Computed values

L12 Rh3V; M06-SX; calculated band gap 0.00 eV